compound	space group	theory	remark	result
W3Ga	Pm-3n	LAK	doubtful: it includes the strain energy of another functional's geometry	formation energy 0.04 eV per atom
InSb-IV	Cmcm	hybrid DFT (HSE06)	-	density of states within about 0.4 eV of the Fermi level 0.285 states/eV per atom